{"formula": "N2H4* + O* → NH2NH* + OH* on Ru(0001) predosed to 5.9 O per nm²", "case": "slab cell with a surface area of 1.02 nm²", "xc": "RPBE//rev-vdW-DF2", "remark": "a lower minimum lies just before the saddle", "activation barrier from reactants adsorbed at infinite separation [eV]": 0.43}
{"formula": "surface step CH2* + O* → CH* + OH* on the (321) face of molybdenum", "xc": "r²SCAN+rVV10//rev-vdW-DF2", "remark": "the same calculation in rev-vdW-DF2 missed its lab check", "activation barrier from reactants adsorbed at infinite separation [eV]": 1.07}